With LDA, we obtain for Co2Al2Ge (P-3m1) a ΔE$_{f}$ of -0.51 eV per atom. With PET-MAD-S 1.6 (machine-learned potential), we obtain for TaMoSi (Ima2, No. 46) a ΔE$_{f}$ of -0.50 eV per atom. Calculations on Co$_{4}$SbAs$_{3}$S$_{4}$ (P1, No. 1) with PBEsol yield a ΔE$_{f}$ of -0.53 eV per atom. Calculations on Hf2NbZn (P4/mmm) with MS-B86bl yield a ΔE$_{f}$ of -0.09 eV per atom. With LDA, we obtain for La4SnSe3 (I4/mmm) (remark: doubtful: it includes the strain energy of another functional's geometry) a ΔE$_{f}$ of -1.70 eV per atom. With PET-OMat-S (machine-learned potential), we obtain for MnFeAuAl3 (I4/mmm) (remark: doubtful: it relaxed to a cell whose proportions differ from the given one's by over 8%) a ΔE$_{f}$ of -0.30 eV per atom. Calculations on Rb2AuBi (Cmcm) with MACE-MPA-0 (machine-learned potential) yield a ΔE$_{f}$ of -0.43 eV per atom. Calculations on Cu2Te2S (C2/m) with LDA yield a ΔE$_{f}$ of 0.01 eV per atom.